{"compound": "a-In-Ga-O (cation ratio In:Ga = 1:1)", "system": "O atom (bonded to 3 In and 1 Ga; 2.59 Å from the defect) at an O vacancy holding two H (charge +2; as one H on metal and a hydroxyl; the missing O was bonded to 2 In and 1 Ga; nearest metals Ga at 1.9 Å, In at 2.3 Å, In at 2.3 Å, Ga at 3.6 Å and In at 3.7 Å)", "method": "LAK on r²SCAN geometries", "remark": "such values missed their lab check; a learned potential made the glass", "electric quadrupole coupling constant C_Q of the O-17 nucleus [MHz]": -1.91}
{"compound": "glassy InGaZnO4", "system": "O atom (bonded to 1 In and 3 Ga; to 1 In and 2 Ga without the defect; 2.76 Å from the defect) at an O vacancy (charge 0; the missing O was bonded to 2 Ga and 1 Zn; nearest metals Ga at 1.1 Å, Zn at 2.1 Å, Ga at 2.8 Å, Ga at 3.0 Å and Ga at 3.2 Å)", "method": "r²SCAN", "remark": "such values missed their lab check; a learned potential made the glass; the sign means little, as η is near 1", "electric quadrupole coupling constant C_Q of the O-17 nucleus [MHz]": -0.87, "asymmetry parameter η of the electric field gradient tensor": 0.99}
{"compound": "amorphous multicomponent oxide with In, Ga and Zn cations in a mole ratio of 5:1:3", "system": "O atom (bonded to 2 In, 1 Ga and 1 Zn; 3.99 Å from the defect) at an O vacancy holding one H (charge +1; as H on metal; the missing O was bonded to 3 In and 1 Zn; nearest metals Zn at 1.8 Å, In at 2.2 Å, In at 2.3 Å, In at 2.5 Å and In at 3.6 Å)", "method": "LAK on r²SCAN geometries", "remark": "such values missed their lab check; a learned potential made the glass", "electric quadrupole coupling constant C_Q of the O-17 nucleus [MHz]": 1.69}
{"compound": "amorphous multicomponent oxide with In, Ga and Zn cations in a mole ratio of 10:1:1", "system": "O atom (bonded to 3 In at 2.05 to 2.08 Å), non-defective cell, melt-quench realization 4", "method": "HSE06 on r²SCAN geometries", "remark": "such values missed their lab check; a learned potential made the glass", "electric quadrupole coupling constant C_Q of the O-17 nucleus [MHz]": 5.31}
{"compound": "amorphous multicomponent oxide with In, Ga and Zn cations in a mole ratio of 2:2:1", "system": "O atom (bonded to 2 Ga; to 1 In and 2 Ga without the defect; 3.38 Å from the defect) at interstitial H (charge -1; as a hydroxyl; nearest metals In at 2.6 Å, In at 2.8 Å, In at 2.9 Å, Ga at 3.0 Å and In at 3.1 Å)", "method": "r²SCAN", "remark": "such values missed their lab check; a learned potential made the glass; the structure isn't a minimum in HSE06; metals trap two of the electrons, and in HSE06 such forms are almost never as stable as charge +1; includes a lasting rearrangement of the glass", "electric quadrupole coupling constant C_Q of the O-17 nucleus [MHz]": -4.37, "asymmetry parameter η of the electric field gradient tensor": 0.79}
{"compound": "amorphous multicomponent oxide with In, Ga and Zn cations in a mole ratio of 1:1:4", "system": "O atom (bonded to 1 In, 1 Ga and 2 Zn; 2.67 Å from the defect) at interstitial H (charge +1; as a hydroxyl; nearest metals Zn at 2.3 Å, Zn at 2.4 Å, Zn at 2.4 Å, In at 2.5 Å and Zn at 2.6 Å)", "method": "r²SCAN", "remark": "such values missed their lab check; a learned potential made the glass; includes a lasting rearrangement of the glass", "electric quadrupole coupling constant C_Q of the O-17 nucleus [MHz]": 1.62, "asymmetry parameter η of the electric field gradient tensor": 0.68}
{"compound": "amorphous multicomponent oxide with In, Ga and Zn cations in a mole ratio of 1:2:1", "system": "O atom (bonded to 2 Ga and 2 Zn; 2.86 Å from the defect) at an O vacancy holding two H (charge +2; as one H on metal and a hydroxyl; the missing O was bonded to 1 In, 2 Ga and 1 Zn; nearest metals Ga at 1.7 Å, Ga at 2.2 Å, In at 2.4 Å, Zn at 2.5 Å and Zn at 3.6 Å)", "method": "HSE06 on r²SCAN geometries", "remark": "such values missed their lab check; a learned potential made the glass", "electric quadrupole coupling constant C_Q of the O-17 nucleus [MHz]": 3.55}
{"compound": "glassy In2O3", "system": "O atom (bonded to 4 In at 2.13 to 2.49 Å), non-defective cell, melt-quench realization 1", "method": "HSE06 on r²SCAN geometries", "remark": "such values missed their lab check; a learned potential made the glass", "electric quadrupole coupling constant C_Q of the O-17 nucleus [MHz]": 3.64}